DFT results

At the rev-vdW-DF2 on r2SCAN+rVV10 geometries level, the reaction Si-N + HBr → Si-Br + H-N of one molecule with one Si-N bond in amorphous Hf2Si2O5N2 (at the bond with the lowest transition state found) (remark: barely checked against measurements; a learned potential made the glass; probably about 0.2 eV too low, to judge by coupled cluster on molecules; the search is unsure in glasses with a metal; the molecule may have easier ways to react; the attacked bond doesn't fully break; a higher saddle may lie on the way; includes the molecule's move from another atom, where it may react more easily) shows a ΔE‡ relative to the molecule's lowest minimum beside the bond of 0.38 eV.
At the HSE06-D3(BJ)//r2SCAN+rVV10 level, the reaction S (adatom) + Ge (top layer) → S (top layer) + Ge (adatom) (an adatom's exchange into the top layer) on 2×1 reconstruction of the clean Ge(001) surface (2.56 nm² cell) (remark: not checked against measurements) shows an activation energy of 1.21 eV and an E$_{b}$,rev from an intermediate state of 0.87 eV.
According to r2SCAN+rVV10, the reaction NH2* + H* → NH3(g) (recombinative desorption) at two neighbouring top atoms (In-NH2 and In-H) on H/InN(0001), with the reaction site excluded from the H coverage (H on three top atoms in four, 1.30 nm² cell) (remark: this method missed its lab check on barriers; the surface rearranged as it relaxed) has an activation energy of 1.32 eV.
At the r2SCAN+rVV10 level, the etch step (*N)2(*NH)ZrF + HF(g) → (*N)2ZrF2···*NH2 (HF adding across the Zr-N back bond (to *NH); Zr in place of the reacting Si atom; the site also has a dative bond to *NH) on β-Si$_{3}$N$_{4}$(0001) with surface group densities of 6.0 nm⁻² for NH$_{2}$ and 6.0 nm⁻² for NH (1.50 nm² cell) (remark: this method missed its lab check on barriers) shows an E$_{a}$ (from the adsorbed state) of 0.61 eV, a transition-state energy relative to the separated reactants of -0.20 eV, a backward barrier of 1.57 eV and an overall forward barrier (maximum energy rise between any two states in reaction order) of 0.61 eV.
At the HSE06-D3(BJ)//r2SCAN+rVV10 with a ωB97M-V cluster correction level, the etch step (*Ge)2(*GeF)GeF + MeOH(g) → (*Ge)2(*GeF)Ge(OCH3) + HF(g) (MeOH replacing F) on Ge(100)-(2×1), with one F on each dimer atom (1.28 nm² cell) (remark: r2SCAN+rVV10 missed its lab check on barriers) shows an E$_{a}$ (from the adsorbed state) of 0.48 eV, a transition-state energy relative to the separated reactants of -0.21 eV, an E$_{a}$,rev (from adsorbed products) of 0.39 eV and an effective barrier (largest energy rise from an earlier to a later state along the pathway, including desorption) of 0.68 eV.
At the r2SCAN+rVV10 level, the reaction O-Ti(OiPr)3* → O-Ti(OH)(OiPr)2* + MeCH=CH2 (alkene elimination; following O-H* + Ti(OiPr)4 → O-Ti(OiPr)3* + iPrOH; the grafted Ti is bonded to one O and one OH of the surface) on hydroxylated anatase TiO$_{2}$(001), OH_t density = 4.7 nm⁻² (t = terminal) (1.28 nm² cell) (remark: not checked against measurements; the forward barrier counts from a state in which a bond has already changed) shows an E$_{a}$ (relative to an intermediate) of 1.86 eV and an E$_{a}$,rev (from adsorbed products) of 0.95 eV.
At the r2SCAN+rVV10 level, the reaction O-H* + SnI4 → O-SnI3* + HI (first ligand exchange) on SiO$_{2}$(101) (α-cristobalite, 4.9 single silanols/nm²) (1.63 nm² cell) (remark: this method missed its lab check on barriers) shows an activation energy E$_{a}$ measured from the adsorbed state of 1.14 eV, a transition-state energy relative to the separated reactants of 0.44 eV, an activation barrier for the reverse reaction, starting from the adsorbed products of 0.37 eV and an effective barrier with desorption included (largest climb from any state to a later one along the reaction path) of 1.15 eV.
According to rev-vdW-DF2 on r2SCAN+rVV10 geometries, the reaction Ge-Se + NH3 → Ge-NH2 + H-Se of one molecule with one Ge-Se bond in GeSe (amorphous) (at one 2.4 Å bond picked as typical, with the attacked Ge bonded to 4 Se, and the leaving Se to 2 Ge at an angle of 98° to the bond) (remark: barely checked against measurements; a learned potential made the glass; other bonds change too; probably about 0.2 eV too low, to judge by coupled cluster on molecules; includes the molecule's move from another atom, where it may react more easily; a higher saddle may lie on the way) has a ΔE‡ relative to the molecule's lowest minimum beside the bond of 1.31 eV.
According to rev-vdW-DF2 on r2SCAN+rVV10 geometries, the reaction Si-Si + HBr → Si-Br + H-Si of one molecule with one Si-Si bond in amorphous hydrogenated silicon with 10 at.% hydrogen content (simulated as H$_{12}$Si$_{108}$) (at one 2.43 Å bond picked for a low transition state, with the attacked Si bonded to 4 Si, and the leaving Si to 4 Si at angles of 94°, 104° and 126° to the bond) (remark: barely checked against measurements; a learned potential made the glass; probably about 0.2 eV too low, to judge by coupled cluster on molecules) has a ΔE‡ relative to the molecule's lowest minimum beside the bond of 0.27 eV.
At the HSE06-D3(BJ)//r2SCAN+rVV10 level, the reaction O-AlMe2* + H2O → O-AlMe(OH)* + CH4 (co-reactant's ligand exchange; following O-H* + AlMe3 → O-AlMe2* + CH4; the grafted Al is bonded to one O and one OH of the surface) on hydroxylated monoclinic HfO$_{2}$(-111), with 2.3 terminal OH and 2.3 bridging OH per nm² (1.31 nm² cell) (remark: r2SCAN+rVV10 missed its lab check on barriers; a higher saddle may lie on the way; the barrier may be largely the molecule's release from another site) shows an activation energy E$_{a}$ measured from the adsorbed state of 1.04 eV, a transition-state energy relative to the separated reactants of -0.30 eV and an activation barrier for the reverse reaction, starting from the adsorbed products of 2.18 eV.
At the PBE0-D3(BJ) on r2SCAN+rVV10 geometries level, the reaction Se-Se + H2 → Se-H + H-Se of one molecule with one Se-Se bond in As$_{2}$Se$_{3}$ (amorphous) (at the bond with the lowest transition state found) (remark: barely checked against measurements; a learned potential made the glass; probably about 0.2 eV too low, to judge by coupled cluster on molecules) shows a ΔE‡ relative to the molecule's lowest minimum beside the bond of 1.35 eV.
At the rev-vdW-DF2//r2SCAN+rVV10 level, the reaction Ti(NMe2)3* → Ti(NMe2)2* + NMe2* (further dissociation; following Ti(NMe2)4 → Ti(NMe2)3* + NMe2*; the grafted Ti is bonded to four Mo of the surface) on bare Mo(110) (1.12 nm² cell) (remark: not checked against measurements) shows an activation energy of 0.63 eV and a reverse activation barrier E$_{a}$(rev) of 0.25 eV.
According to rev-vdW-DF2//r2SCAN+rVV10, the reaction C2H5* → H* + C2H4(g) (β-hydride elimination; the group's β H atom goes to a surface P atom that is bonded to its site) at two bonded surface atoms (Ga-C2H5 and bare P) on otherwise uncovered (110) surface of GaP (1.25 nm² cell) (remark: not checked against measurements) has an activation energy of 1.16 eV, an E$_{a}$,rev (from adsorbed products) of 0.45 eV and an overall reaction barrier, maximum energy rise from any state to a subsequent state, including product desorption of 1.16 eV.
According to HSE06-D3(BJ)//r2SCAN+rVV10, the reaction O-H* + O-SiH2(NEt2)* → (O)2SiH2* + HNEt2 (later ligand exchange; following O-H* + SiH2(NEt2)2 → O-SiH2(NEt2)* + HNEt2; the grafted Si is bonded to one O of the surface) on OH-functionalized Si(100)-(2×1) with one OH/H pair on each dimer, identically oriented throughout the row (1.18 nm² cell) (remark: r2SCAN+rVV10 missed its lab check on barriers; may be largely strain) has an activation energy of 0.87 eV and an activation barrier for the reverse reaction, starting from the adsorbed products of 0.99 eV.
According to RPBE//r2SCAN+rVV10, the etch step SOCl2(g) → Cl (on 2 Ga) + SOCl (on 1 Ga and 1 O) (SOCl2 breaking its S-Cl bond) on bare β-Ga2O3(010) (1.37 nm² cell) (remark: not checked against measurements; the surface is metastable, as it has a lower form) has an E$_{a}$ (from the adsorbed state) of 0.03 eV, a transition-state energy relative to the separated reactants of -0.07 eV and a backward barrier of 1.38 eV.
At the rev-vdW-DF2//r2SCAN+rVV10 level, the reaction SiH3(NiPr2) → SiH3* + NiPr2* (dissociative adsorption) on AlN(10-10) surface without adsorbates (0.93 nm² cell) (remark: r2SCAN+rVV10 missed its lab check on barriers; a barrierless path may exist; a lower path may exist) shows an E$_{a}$ from the adsorbed state of 0.47 eV, a transition-state energy relative to the separated reactants of -0.96 eV, a reverse activation barrier E$_{a}$(rev) of 1.04 eV and a max(E$_{j}$ − E$_{i}$) over all states i and later states j of the reaction path of 0.47 eV.